First-principles data

cubic BaSrAlTaO₆ (F4̄3m) by PET-OMAD-S (machine-learned potential) (remark: doubtful: the cell and its end members may not have kept one structure) => energy of mixing from Sr2AlTaO6 and Ba2AlTaO6 in the Fm-3m structure 7.178 meV/atom